Simulation summary

## YCsO2 in P6_3/mmc, no. 194, (0001) slab
r²SCAN+rVV10 results
semi-local DFT ionization potential (IP): 2.04 eV
electron affinity χ from a semilocal functional: -1.28 eV

## K2SbOF5 in P4nc, no. 104
r²SCAN+rVV10 results
modulus of rigidity: 8 GPa
E-modulus: 20 GPa

## Y11HfGe6Se6 in C2
HSE06 results
mass density: 5.89 g/cm³
signed distance to the hull of all other phases (positive above): 24 meV atom⁻¹

## NH4Cd2ClF4 in Pnma, no. 62
r2SCAN results
magnetic moment: 0.00 μB/atom

## La3Sb2Te3 in P63/mcm, face: (0 0 1)
a learned potential, on slabs that it relaxed and DFT didn't results
⟨γ⟩_Wulff (MLIP-relaxed slabs, not DFT-relaxed): 0.48 J/m²
area fraction of the dominant facet family in the Wulff shape (MLIP-relaxed slabs, no DFT relaxation): 70 %
Wulff shape flatness (MLIP-relaxed slabs, no DFT relaxation): 1
Wulff shape elongation (MLIP-relaxed slabs, no DFT relaxation): 1.37
sphericity of the equilibrium crystal shape from slabs relaxed with a machine-learning potential rather than DFT: 0.85
proportion of the equilibrium habit covered by {001} faces, based on MLP-relaxed slabs without DFT re-relaxation: 27 %

## GaMo4C3 in P6_3/mmc, no. 194, (0001) slab
r2SCAN results
surface energy: 1.85 J/m²

## BaAl4O7 in Pmn21
HSE06 results
theoretical Eg: 6.06 eV

## Hg2AgYCa2O6 in P2_1/m, no. 11
r²SCAN+rVV10 results
mass density: 6.60 g/cm³
cohesive energy (E_coh): 4.67 eV atom⁻¹

## SrCaO4 in P2/c, no. 13
r2SCAN results
mass density: 4.02 g/cm³
signed distance to the hull of all other phases (positive above): 10 meV atom⁻¹
cohesive energy (E_coh): 4.66 eV atom⁻¹

## BaCs3SiAsS3 in P1, no. 1
HSE06+D3 results
atomic volume: 31.3 A^3/atom

## OsSi22O48P in C2, no. 5
r2SCAN results
remark: the magnetic order is undecided
magnetic moment: 0.04 μB/atom

## Bi7SbSi6O24 in R3, no. 146
r2SCAN results
hole self-trapping energy: 0.81 eV
energy of the self-trapped hole level above the valence band maximum: 1.86 eV

## Rh2Si3Te3 in Pc, no. 7, (100) slab
r²SCAN+rVV10 results
remark: may be polar
surface energy: 0.51 J/m²

## Sn9PtK4 in I4mm, no. 107
r²SCAN+rVV10 results
area-averaged γ of the equilibrium crystal shape (ECS): 0.20 J/m²
flatness of the crystal's equilibrium form: 1

## Ti2TaO3 in P-62m
r2SCAN results
compression modulus: 226 GPa

## AgIrMn2 in P4/mmm, no. 123
revTPSS results
E_form: -0.10 eV atom⁻¹

## Nd7Sc8ThO24 in Pm, (001) surface
r2SCAN results
surface energy: 1.32 J/m²

## Zr5Sc3Li2N9 in Pm, no. 6, (10-3) slab
r2SCAN results
surface energy: 1.29 J/m²

## Ba3NF3 in P2_1/m, no. 11
DD-RSH-CAM with spin-orbit coupling results
theoretical Eg: 3.46 eV

## SnSi2O6 in C2/c, no. 15
r2SCAN results
hole self-trapping energy: 0.81 eV
energy of the self-trapped hole level above the valence band maximum: 2.42 eV
O-centered hole polaron level depth: 2.42 eV

## In2LiN2 in P6_3/mmc, no. 194
r2SCAN results
atomic volume: 14.3 A^3/atom

## TiAg2TeO6 in R3, no. 146
r2SCAN results
magnetic moment: 0.00 μB/atom

## W12IrAl7O48 in P1, no. 1
r2SCAN results
remark: the magnetic order is undecided
largest local moment: 0.37 μ_B
magnetization: 0.02 T
lowest energy among non-FM spin configurations, referenced to FM: 0.0 meV per magnetic atom

## AlHf4N2 in Cmcm, no. 63
r²SCAN+rVV10 results
magnetic moment: 0.00 μB/atom